DFT results

SevenNet-l3i5 (machine-learned potential) predicts that LaZnSbO (space group P4/nmm) has an elastic constant C44 of 12.36 GPa, a Poisson's ratio (Hill average) of 0.368, a longitudinal speed of sound in a polycrystal of 3.514 km/s, a transverse speed of sound in a polycrystal of 1.605 km/s and an elastic Debye temperature of 192.7 K. GGA-PBE gives HfMoP2 (space group Imm2) (ε_[100] = -1.2%, uniaxial) a volume of 16.1 Å³ per atom. PW91 predicts that NaZnF3 (sodium zinc fluoride) (space group Cmcm) (P = 16 GPa) has a calculated band gap of 4.80 eV. GGA-PBEsol gives a freestanding sheet of GeTe (germanium telluride) (biaxially strained in plane by -3%) (remark: doubtful: the gap is so narrow that the bands may be crossed or inverted) a calculated band gap of 0.08 eV.